{"compound": "CaAg2SiSe4", "space_group": "I222, orthorhombic", "system": "(100) face, 10.6 Å thick layer", "method": "rev-vdW-DF2", "remark": "doubtful: the cells may differ in a second way, such as a distortion that only some of them made, so their differences needn't come from the stated change", "calculated minimum vertical band gap [eV]": 0.552}
{"compound": "Zr2NbPd", "space_group": "P4/mmm, tetragonal", "system": "(110) face, 7.1 Å thick layer", "method": "DFT-r2SCAN", "near-Fermi-level density of states (DOS, window half-width ≈ 0.2 eV) [states/eV per atom]": 1.511}
{"compound": "CoPd3", "space_group": "P4/mmm, tetragonal", "system": "(110) face, 3.8 Å thick layer", "method": "DFT-PBEsol", "magnetic moment per atom [μ_B/atom]": 0.74}
{"compound": "KMnSbI6", "space_group": "P312", "method": "r2SCAN+rVV10", "remark": "doubtful", "harmonic mean of the directional hole effective masses [m_0]": 2.279}